DFT (r2SCAN) gives AlPt5Sb (P4/mmm, no. 123) an absorption cross section per unit volume of a small sphere in water from 400 to 700 nm of 12 μm²/μm³ and an absorption cross section per unit volume of a small sphere in water from 700 to 1350 nm of 2.2 μm²/μm³. DFT (r2SCAN) gives Hf2ScZr7 (Immm, no. 71) an absorption cross section per unit volume of a small sphere in water from 400 to 700 nm of 14 μm²/μm³ and an absorption cross section per unit volume of a small sphere in water from 700 to 1350 nm of 4.9 μm²/μm³. DFT (r2SCAN) predicts that CCaPRu2 (Cmcm, no. 63) has an absorption cross section per unit volume of a small sphere in water from 400 to 700 nm of 13 μm²/μm³ and an absorption cross section per unit volume of a small sphere in water from 700 to 1350 nm of 7.7 μm²/μm³. DFT (r2SCAN) gives Pd9Sc2Ti (P4/mmm, no. 123) an absorption cross section per unit volume of a small sphere in water from 400 to 700 nm of 8.4 μm²/μm³ and an absorption cross section per unit volume of a small sphere in water from 700 to 1350 nm of 2.2 μm²/μm³.